First-principles data

## bare Co(0001) slab, surface Co atom (bonded to 9 Co, and to O and C of the adsorbate; 0.1 Å above the adsorbate-free surface's top heavy atom; one of 3 alike) beside intact adsorbed W(CO)6, surface concentration Γ = 1.19 nm⁻²
PBEsol ΔSCF on r2SCAN+rVV10 geometries results
remark: its lab check passed, but had no case like this; at best metastable, as a reacted form is lower; about the mean of a spin-split line
Co 2p3/2 core-level shift with respect to the substrate line: -0.19 eV

## bare CoSi2(111), ending in a Si-Co-Si trilayer, surface Co atom (bonded to 7 Si, and to Mo of the adsorbate; 0.7 Å below the adsorbate-free surface's top heavy atom) beside intact adsorbed MoCl5, coverage 0.91 per nm²
r2SCAN ΔSCF on r2SCAN+rVV10 geometries results
remark: its lab check passed, but had no case like this; at best metastable, as a reacted form is lower
Co 2p3/2 core-level shift with respect to the substrate line: 0.04 eV
initial-state contribution to the Co 2p3/2 core-level shift relative to the substrate peak: 0.09 eV
Co 2p3/2 XPS shift due to final-state effects, measured from the substrate's own peak: -0.05 eV